DFT results

## monoclinic Ag₂HgTcF₈ (P2/m, #10)
HSE results
calculated smallest direct gap: 2.88 eV

## monoclinic cesium copper trichloride (C2/m, #12)
HSE results
calculated smallest direct gap: 2.46 eV
lab value: CsCuCl3 (hexagonal, P6122): optical gap 2.2 eV (film, 298 K, direct, UV-Vis Tauc plot)

## monoclinic C₁₁H₁₂O₄ (Cc, #9)
HSE results
calculated smallest direct gap: 4.60 eV
bandgap calculated with spin–orbit coupling (SOC): 4.60 eV

## triclinic C₆H₂Cl₃NO₂ (P-1, #2)
HSE results
calculated smallest direct gap: 3.51 eV
bandgap calculated with spin–orbit coupling (SOC): 3.48 eV